Simulation summary

1. amorphous oxide with a metal composition of In:Ga:Zn = 4:1:1, In atom (bonded to 6 O; to 5 O without the defect; 2.34 Å from the defect) at interstitial H (charge -1; as a hydroxyl; nearest metals In at 2.3 Å, Zn at 2.4 Å, In at 2.5 Å, Zn at 2.5 Å and In at 2.7 Å): LAK on r2SCAN geometries (remark: such values missed their lab check, which had only other elements; a learned potential made the glass; it may ionize in a larger cell; metals trap two of the electrons, and in HSE06 such forms are almost never as stable as charge +1; the sign means little, as η is near 1) ¹¹⁵In quadrupolar coupling constant C_Q -243 MHz
2. non-crystalline InGaZnO4, Ga atom (bonded to 4 O; 3.21 Å from the defect) at interstitial H (charge +1; as a hydroxyl; nearest metals Zn at 2.3 Å, Zn at 2.3 Å, Zn at 2.5 Å, In at 2.6 Å and Ga at 2.9 Å): r2SCAN (remark: such values missed their lab check; a learned potential made the glass) quadrupole interaction constant C_Q of the ⁷¹Ga nucleus 17.6 MHz, asymmetry parameter of the nuclear quadrupole interaction 0.69
3. GaEt3 adsorbed on β-Si3N4(0001) with 6.0 F and 6.0 NH per nm², intact molecule, surface coverage 0.67 nm^-2: r2SCAN+rVV10 shortest interfacial Ga-F bond, adsorbate Ga to substrate F 2.44 Å
4. Y(MeCp)3 adsorbed on bare Cu(111), intact molecule, surface coverage 0.67 nm^-2: r2SCAN+rVV10 adsorbate net charge from Bader analysis 0.10 e, ΔWF on adsorption -1.24 eV
5. amorphous SiO2 with 4.1 OH groups/nm², N atom (in C12H31MoN4; bonded to 2 C and Mo) of reacted Mo(NtBu)2(NMe2)2 (turned into C12H31MoN4 (with H from the slab, on O)), adsorbed at a surface density of 0.34 × 10¹⁴ per cm²: r2SCAN ΔSCF on r2SCAN+rVV10 geometries (remark: its lab check passed, but had no case like this; one small patch, and a learned potential made the glass; the surface is metastable, as it has a lower form; other products may be lower) BE(N 1s) relative to E_vac of the surface prior to adsorption (single-line experimental calibration) 403.02 eV
6. a single Co adatom on two layers of pseudomorphic Cu on Co(0001): transition-state theory on r2SCAN+rVV10 with RPBE's prefactor (remark: not checked against measurements; the added element's arrangement is assumed; only a scale, as the barrier is under 3 kT) site-to-site jump frequency per path along the easiest direction at 25 °C 9.8e+11 s⁻¹, site-to-site jump frequency per path along the easiest direction at 100 °C 1.1e+12 s⁻¹, site-to-site jump frequency per path along the easiest direction at 250 °C 1.3e+12 s⁻¹, site-to-site jump frequency per path along the easiest direction at 400 °C 1.4e+12 s⁻¹
7. organosilica glass (SiCOH) with Si:CH3 = 3:1 (model composition Si30C10O55H30), reaction Si-O + H2 → Si-H + H-O of one molecule with one Si-O bond, single typical site: bond length 1.61 Å, Si under attack with 4 O neighbors, departing O with 2 Si neighbors and a bond angle of 142°: PBE0-D3(BJ) on r2SCAN+rVV10 geometries (remark: the glass is a bond-switching model) theoretical gamma-point energy gap of the simulation cell before exposure to the molecule 8.08 eV, theoretical HOMO–LUMO gap of the reactant-complex cell at Γ 8.13 eV, theoretical E_LUMO − E_HOMO at Γ for the TS cell 7.12 eV, theoretical Γ-point band gap of the product supercell 7.86 eV
8. unsupported (111) nanosheet comprising 5 cationic layers of m-HfO2 (P21/c), 1 HCl adsorbed on each surface per 49 Å² cell: one-shot HSE06 on r2SCAN+rVV10 orbitals and geometries (remark: not checked against measurements; sensitive to the arrangement of H; the k-mesh can miss a band edge) EA (bulk band edge, mean of both faces) 3.11 eV
9. the aqueous cleavage of the Si-Br bond of SiH3-Br by water (helped by HF), 3 further explicit waters, etchant at 1 mol/L, associative path: r2SCAN-D4/SMD//B3LYP-D4 (remark: this method missed its lab check; rough, as its top isn't a saddle) Gibbs free energy barrier at 25 °C (largest rise from the reactants or any preceding minimum, including off-path minima) 39.2 kJ mol⁻¹, log10 k (Eyring, per bond, k in s⁻¹, 25 °C, 1 M etchant) 5.9
10. layer of atomic H on the W(110) surface, 15.8 × 10¹⁴ H atoms/cm²: r2SCAN+rVV10 on rescaled rev-vdW-DF2 geometries (remark: the same calculation in rev-vdW-DF2 missed its lab check on pure metals) mean adsorption energy per H atom (H taken from gaseous ½ H2, negative if exothermic) -0.73 eV
11. surface reaction Ru(PF3)5_ads → Ru(PF3)4_ads + PF3_ads on Ru(0001) with an I precoverage of 2.5 × 10¹⁴ atoms/cm², lateral cell area: 1.59 nm²: harmonic transition-state theory on RPBE//rev-vdW-DF2 (remark: the layer has a lower arrangement that the search missed; the search may have missed a lower arrangement of the layer; the saddle is mainly another motion than the bond's breaking; may be too fast, as any rise to the separated fragments isn't counted; a reactant or product has no intact minimum; further bonds break past the saddle) log10 γ (reaction probability per gas-phase collision with the surface, no blocking by the layer, 300 °C) -26.0
12. Al3Zr(111) (AuCu3 structure type) with 1 H_ads per cell, slab supercell with a 116 Å² surface area per side: r2SCAN + Boltzmann transport (remark: this method missed its lab check on pure metals; a wider cell would probably scatter more) degree of diffuse electron scattering, 1 - p (0 when purely specular) 0.522, slope of film resistivity versus inverse thickness per surface, thick-film limit 9.17 μΩ cm nm, cross section for diffuse scattering per defect 3.5 Å², increase in ρt over the clean surface, normalized to 1 defect per nm² 0.62 μΩ cm nm
13. Rh/Rh(111), single adatom at an A-type step: r2SCAN+rVV10 (remark: this method missed its lab check on barriers; the slab's magnetism may be an artefact) diffusion barrier for hops on the terrace above the step 0.164 eV, energy barrier for hops parallel to the step, at its lower edge 0.733 eV, E_a for step descent by hopping (initial state at the upper step edge) 0.631 eV, excess energy of the hop-down transition state over the terrace-hop transition state 0.491 eV, activation energy for step descent via the exchange mechanism, starting at the upper edge 0.353 eV, Schwoebel barrier for exchange at the step edge (descent saddle less terrace saddle) 0.213 eV
14. breaking of the Si-N bond of the SiN_x model cluster SiF3-NHSiH3 by the HF/H3O⁺ pair in water, with 3 extra water molecules treated explicitly, 1 mol L⁻¹ preassembled etchant, via an associative pathway: ωB97M-V/SMD//B3LYP-D4 (remark: this method missed its lab check; the vibrations don't confirm a saddle) relative Gibbs energy of TS1 (Si-F bond forming and H transfer, 25 °C, separated reactants taken as zero) 34.1 kJ mol⁻¹
15. polar orthorhombic (Pca21) ZrO2 with Ca on 3.12% of the cation sites and compensating vacancies on 1.56% of the O sites, (001) film at +3% biaxial strain, one quasi-random Zr31CaO63 cell, uniform polarization reversal with oxygen crossing the cation planes, through Pbcm: r2SCAN+rVV10 average relative displacement of anions and cations on polarization reversal 0.774 Å, effective charge of an anion over its travel -2.08 e
16. trigonal tantalum nitride (Ta2N) (space group P-31m, No. 162), vacancy-mediated migration of Ag, on the Ta sublattice, in a pair with one Ta vacancy: optB86b-vdW on r2SCAN geometries (remark: the same calculation in r2SCAN missed its lab check) activation energy of diffusion at a fixed vacancy concentration 3.52 eV
17. gaseous Hf(EtCp)(NMe2)2⁺, singlet, rearranged, cation of: bis(dimethylamido)(ethylcyclopentadienyl)hafnium: ωB97X-D3(BJ) energy of zero-point vibrations 8.374 eV
18. In2O3 (space group Ia-3) with 6.25% of the In atoms replaced by W (1.9×10²¹ cm⁻³), periodically repeated neutral dopants, site with 6 O neighbors and point symmetry 2, r2SCAN lattice constants of the pristine host, no SOC: LAK on r2SCAN geometries (remark: not checked against measurements; another form is close in energy, and other methods may prefer it; one dopant per cell can't show mixed charge states) free-electron-to-donor ratio n/N_D 1
19. amorphous oxide with a metal composition of In:Ga:Zn = 3:2:1, In atom (neighbours O at 2.14, 2.15, 2.15, 2.19, 2.25 and 2.27 Å; nearest metal Zn at 2.97 Å; 2.95 Å from the defect) at interstitial H (charge 0; as H on metal; nearest metals Zn at 1.7 Å, Ga at 2.5 Å, In at 2.8 Å, Ga at 2.9 Å and In at 2.9 Å): HSE06 on r2SCAN geometries (remark: a learned potential made the glass; this method's Ga and In couplings were 30 to 70% too small in two measured radicals; the isotropic part lacks core polarization; this form is never the stable one in HSE06) ¹¹⁵In hyperfine tensor average (A_xx + A_yy + A_zz)/3 -55.0 MHz, ¹¹⁵In A-tensor principal value (smallest by absolute value) -54.0 MHz, ¹¹⁵In hyperfine interaction along the principal axis of second-strongest coupling -54.5 MHz, ¹¹⁵In hyperfine coupling tensor principal component (largest in magnitude) -56.7 MHz
20. O at the Cu(111)/Ru(0001) coincidence interface, Γ = 1/0.72 atoms/nm², 13:12 interface supercell, twisted by 16.1°, Ru lattice strained -2.7% and -2.7%: r2SCAN (remark: this method missed its lab check; an idealized interface, with no sites tried inside the Ru; the conductor would break within itself first) Rice-Wang change in work of separation per solute atom, solute on the Cu fracture surface (negative if embrittling) -1.06 eV, ΔW_sep per unit area, solute staying with the Cu slab on separation -0.24 J/m^2
21. wurtzite AlN (space group P63mc, No. 186), (Mg_Al + H_i) complex, charge 0, atom: N with 1 H at 1.03 Å, 3 Al at 1.95 to 1.96 Å and 1 Mg at 2.13 Å, 1.0 Å from the defect: PBEsol ΔSCF on r2SCAN geometries (remark: such values missed their lab check) N 1s core-level shift relative to the perfect crystal 1.42 eV
22. adsorbate-free Ir (111) facet, surface Ir atom (bonded to 9 Ir, and to C of the adsorbate; 0.1 Å above the adsorbate-free surface's top heavy atom) beside reacted AlHMe2 (split into CH3Al (on Ir), H (on Ir) and CH3 (on Ir)), adsorbed at a surface density of 0.98 × 10¹⁴ per cm²: PBEsol ΔSCF on r2SCAN+rVV10 geometries (remark: its lab check passed, but had no case like this; other products may be lower) Ir 4f7/2 BE (vs. E_F, one-point calibration to experiment) 60.51 eV, E_B(Ir 4f7/2) − E_B(substrate Ir 4f7/2) -0.30 eV
23. isolated neutral B–Y atom pair, zero of energy at infinitely separated atoms, lowest electronic state obtained: scalar-relativistic Hartree-Fock (remark: not checked against measurements) E_int at R = 0.9 Å 65.15 eV, E_int at R = 1 Å 40.53 eV, E_int at R = 1.1 Å 25.55 eV, E_int at R = 1.2 Å 16.54 eV, E_int at R = 1.3 Å 11.09 eV, E_int at R = 1.4 Å 7.667 eV
24. bare rutile SnO2(110), reaction Sn(CH3COO)* + CH3COOH(g) → Sn(CH3COO)2* + H* (on O) at a top Sn atom (originally bonded to 5 O), 1.29 nm² cell: HSE06-D3(BJ)//r2SCAN+rVV10 (remark: not checked against measurements; a state may be metastable; sensitive to the slab's thickness) ΔE of ligand uptake -0.74 eV